DFT results

crystal  system  method  remark  EB(O 1s) (adsorbate-free surface E_vac = 0, calibrated to one experimental line) [eV]  ΔBE(O 1s) vs. the substrate peak [eV]
bare non-crystalline HfO2  O atom (in CH3O; bonded to C, and to Hf of the surface) of reacted MeOH (split into CH3O (on Hf) and H (on O)), coverage 0.84 per nm²  HSE06 ΔSCF on r²SCAN+rVV10 geometries  its lab check passed, but had no case like this; one small patch, and a learned potential made the glass; other products may be lower  535.96  0.34
α-quartz-type SiO2(10-10) with a vicinal silanol density of 7.6 per nm²  surface O atom (bonded to H and Si, and to Al of the adsorbate; donating an H bond to O; level with the adsorbate-free surface's top heavy atom) beside intact adsorbed AlMe2Cl, coverage 0.76 per nm²  HSE06 ΔSCF on r²SCAN+rVV10 geometries  its lab check passed, but had no case like this  539.10  1.01